Calculated properties

r2SCAN+rVV10 run on C18H30CdN4O6S2 (P-1), (001) surface, ending in H over 2 H, OH, H and C2H2, from the bulk band edges finished: electron affinity = 2.59 eV
DFT-HSE06 run on (0001) GaSiSe surface (R-3m, No. 166), top layer Se, then Ga, from the bulk band edges finished: electron affinity = 3.78 eV
r2SCAN+U run on (110) SrMoSiO5 surface (C2/c, No. 15), top layer Sr, then O, from the bulk band edges finished: electron affinity = 0.87 eV
DFT-r2SCAN run on (100) sulvanite-type Cu3NbSe4 surface, top layer half a plane of Cu, then 2 Se, from the bulk band edges finished: electron affinity = 3.17 eV